First-principles data

According to LDA, an α-In2Se3-structured Ga2S3 single layer (at +1% biaxial strain, relaxed from a polar start, fourfold metal below and sixfold above) (remark: not checked against measurements) has a valence band maximum relative to the vacuum above of -6.996 eV and a conduction band minimum relative to the vacuum above of -5.334 eV.
At the RPBE level, diffusion of the Sc vacancy along the coincidence interface of Al3Sc(111) with Si-terminated 3C-SiC(111) (matched at 4:13 surface cells, rotated by 13.9°, SiC strained by 4.1% and 4.1%) (remark: the same calculation in r2SCAN missed its lab check; an idealized interface) shows a migration barrier (along [10-1]) of 2.16 eV, a migration barrier (along [-12-1]) of 2.16 eV, a migration barrier in the easiest direction minus the bulk's of -1.07 eV and a migration barrier in the easiest direction minus the bulk's, plus the segregation energy of -1.46 eV.
According to rev-vdW-DF2, Ru(cymene)(chd) adsorbed on Ru(10-15) (chd: 1,3-cyclohexadiene, cymene: p-cymene) has a shortest bond from adsorbate Ru to surface Ru of 2.51 Å, a shortest bond from adsorbate C to surface Ru of 2.12 Å, a longest C-C bond length within the adsorbate of 1.54 Å and a longest Ru-C bond length within the adsorbate of 2.37 Å.
According to PW6B95-D3(BJ)//ωB97X-D3(BJ), the gas-phase ligand exchange Cu(dmap)2 + AlH3 → CuH(dmap) + AlH2(dmap) (dmap: 1-dimethylamino-2-propoxide) (remark: not checked against measurements) has a reaction enthalpy at 298 K of -93.1 kJ/mol.
At the LAK + Landauer transport level, Ti at the Σ3 (112)[1-10] symmetric tilt grain boundary in fcc Al (substituting for Al, 1.28 solute atoms per nm²) (remark: the same calculation in r2SCAN missed its lab check on pure metals' clean boundaries; the solute changed the boundary's structure; may not be converged) shows a specific resistance added to the clean boundary's of 0.142 fΩ m², a specific resistance of 0.493 fΩ m², a mean electron reflection probability of 40.7 % and a Landauer conductance per area of 0.8249 ×10¹⁵ S/m².
According to rev-vdW-DF2//r²SCAN+rVV10, the reaction Al(CH3)3(g) → Al(CH3)2* + CH3* (dissociative adsorption; Al(CH3)2 goes to the As atom and CH3 to the Ga atom) at the two atoms of one dimer (bare Ga and bare As) on clean GaAs(001)-c(4×4)α (the dimer is the middle one of its block, 1.28 nm² cell) (remark: not checked against measurements) has an adsorption energy before reaction (negative if bound) of -0.70 eV and a reaction energy (from the separated reactants to the product) of -1.03 eV.
At the ωB97M-V//ωB97X-D3(BJ) level, gaseous Li(OAc) (name: (acetato)lithium) shows a change in the cation's energy on relaxing from the neutral's geometry of -0.89 eV.
According to LAK on r²SCAN geometries, an O atom (bonded to 1 In, 1 Ga and 2 Zn; 3.00 Å from the defect) at an O vacancy holding two H (charge +2; as one H on metal and a hydroxyl; the missing O was bonded to 2 In and 1 Zn; nearest metals In at 2.0 Å, In at 2.1 Å, Zn at 2.3 Å, In at 3.2 Å and Zn at 3.3 Å) in amorphous In-Ga-Zn oxide (In:Ga:Zn = 5:1:3) (remark: such values missed their lab check; a learned potential made the glass) has a quadrupole coupling C_Q of ¹⁷O of -1.77 MHz.
At the RPBE//rev-vdW-DF2 level, splitting of chemisorbed AlBrI3 into adsorbed AlI3 and a bromine adatom on Al-terminated Al3Ta(110) (remark: this method puts whole depositions too far uphill; a bond is so stretched that an adsorbate may be little more than its pieces) shows a reaction energy (each species adsorbed separately) of -0.85 eV.
According to HSE06 ΔSCF, an O atom (bonded to 3 Al at 1.77 to 1.80 Å; 4.7 Å from the defect's centre; 3.4 Å into the amorphous Al2O3 from the interface) at an O vacancy (charge 0; 5.2 Å into the amorphous Al2O3 from the interface) in a stack of amorphous ZrO2 on amorphous Al2O3 (remark: atoms' shifts narrowly missed their lab check; one small model of the interface; includes this model's interface dipole) has a core-level O 1s binding-energy shift (relative to the mean line inside the amorphous ZrO2 without the defect) of 0.74 eV.
According to r2SCAN, densified glassy SiO2 with a single Zn interstitial (charge +1, Fermi level at mid-gap, mean over cells' lowest sites) (remark: not checked against measurements; the glass is a bond-switching model) has a solution energy (against bulk Zn) of 2.15 eV and a solution energy (against a free Zn atom) of 0.67 eV.
At the PBEsol level, GaN in the B4 (wurtzite) structure ((0001) film at 0% biaxial strain) (remark: not checked against measurements) shows an electromechanical coupling kt² of 1.5 %.
At the optB88-vdW//r²SCAN+rVV10 level, the reaction O-H* + MoCl5 → O-MoCl4* + HCl on beta-Si3N4 (0001) with 6.0 OH and 6.0 NH groups per nm² (1.50 nm² cell) (remark: not checked against measurements; the slab has a lower form) shows a reaction energy (from the separated reactants to the separated products) of -0.49 eV.
At the r²SCAN on r²SCAN+rVV10 geometries level, a C atom (in C2H4O; bonded to H, O and C, and to O of the surface) of reacted MeCHO (inserted into a surface Si-O bond) on amorphous SiO2 with 4.1 OH per nm² (coverage 0.69 per nm²) (remark: one small patch, and a learned potential made the glass; the surface is metastable, as it has a lower form; other products may be lower) shows a Bader charge of C (ground state) of 1.02 e, a Bader charge of C (with the core hole, counting its charge) of -0.06 e and an adsorbate's gain of Bader electrons with the core hole (which overstates the charge transfer) of 0.64.
According to HSE06, the N–H complex (N_O–H_i) in monoclinic ZrO2 (charge -1, spin 1/2, on the O site with 3 Zr at a mean 2.09 Å, about C1 symmetry, nucleus: Zr with 7 O at 2.09 to 2.27 Å, 3.3 Å from the atom with the most spin) (remark: hardly checked against measurements for such a metal; this charge is never the stable one; much of the isotropic part may be the PAW potential's error; the isotropic part is numerically unsure by about 3 MHz; the orbital term is left out, and may be large; the isotropic part lacks core polarization) has an isotropic ⁹¹Zr hyperfine coupling a of 31.9 MHz.
According to PBEsol, the Al–vacancy complex (Al_Ni–V_Ni) in B31 NiSi (in the lowest form on its migration path) (remark: a rival form or path lies close; not checked against measurements) has a lowest principal value of the elastic dipole (positive if it expands the crystal) of -0.1 eV, a middle principal value of the elastic dipole (positive if it expands the crystal) of 2.4 eV and a highest principal value of the elastic dipole (positive if it expands the crystal) of 4.9 eV.
At the HSE06 on r²SCAN geometries level, an O atom (bonded to 2 In and 1 Ga; 3.04 Å from the defect) at an O vacancy (charge +2; the missing O was bonded to 2 In and 1 Zn; nearest metals In at 2.2 Å, Ga at 2.4 Å, Zn at 2.7 Å, Ga at 3.0 Å and In at 3.0 Å) in InGaZnO4 (amorphous) (remark: such values missed their lab check; a learned potential made the glass) shows a quadrupole coupling C_Q of ¹⁷O of 6.11 MHz.
At the ωB97M-V//ωB97X-D3(BJ) level, the gas-phase dissociation SnHMe3 → SnHMe2 + CH3 (remark: not checked against measurements) shows a bond dissociation energy at 0 K of 2.96 eV.
At the PBE0-D3(BJ)/SMD//B3LYP-D4 level, the wet-etch step in which aqueous HF2⁻ breaks the Si-N bond of the SiCN cluster model Si(OH)3-NHCH3 (3 further explicit waters, etchant at 1 mol/L, associative path) (remark: this method missed its lab check) shows a Gibbs energy of the reactant complex relative to the separated reactants (25 °C) of -8.0 kJ/mol, a Gibbs energy of the first transition state relative to the separated reactants (Si-F forms, 25 °C) of 25.0 kJ/mol, a Gibbs energy of the intermediate relative to the separated reactants (adduct, 25 °C) of -27.5 kJ/mol, a Gibbs energy of the second transition state relative to the separated reactants (Si-N breaks, 25 °C) of -16.1 kJ/mol and a Gibbs energy of the product complex relative to the separated reactants (25 °C) of -57.4 kJ/mol.
According to r2SCAN, one added water molecule (whole or as two hydroxyls) in amorphous In-Ga oxide (In:Ga = 2:1) (at a site beside a void where it rests at charge 0 as two hydroxyls, with O bonded to Ga at 1.88 Å, Ga at 1.98 Å, and O bonded to In at 2.14 Å, In at 2.20 Å, Fermi level at the conduction band minimum, against water vapour) (remark: a learned potential made the glass; not checked against measurements, and a related check on crystals missed; without dispersion; one site in one model) has a formation energy (charge 0) of -1.60 eV.
At the HSE06-D3(BJ)//r²SCAN+rVV10 level, the reaction YH* + F* + H2(g) → YH2* + HF(g) at a top Y atom (originally bonded to 8 F) on (010)-oriented YF3 surface (1.66 nm² cell) (remark: not checked against measurements) shows a reaction energy of the ligand's uptake of 2.07 eV.
At the r2SCAN level, Mg at the coincidence interface of Al(111) with Ti-terminated TiN(111) (substituting on the most open Al site, one solute atom per 0.90 nm², matched at 13:12 surface cells, rotated by 16.1°, TiN strained by -1.7% and -1.7%) (remark: not checked against measurements; an idealized interface, with no sites tried inside the TiN) shows a segregation energy from a substitutional site in bulk Al (negative if bound) of 0.28 eV.
According to scalar-relativistic r²SCAN, an isolated neutral Li–C atom pair (lowest electronic state found, relative to the separate atoms) (remark: not checked against measurements) has an interaction energy (0.05 Å apart) of 3906.3 eV, an interaction energy (0.07 Å apart) of 2527.4 eV, an interaction energy (0.1 Å apart) of 1549.3 eV, an interaction energy (0.125 Å apart) of 1120.4 eV, an interaction energy (0.15 Å apart) of 847.4 eV and an interaction energy (0.2 Å apart) of 523.2 eV.
At the ωB97X-D3(BJ) level, gaseous Ru(PF3)3⁻ (doublet, anion of: tris(trifluorophosphine)ruthenium) shows a zero-point energy of 0.834 eV.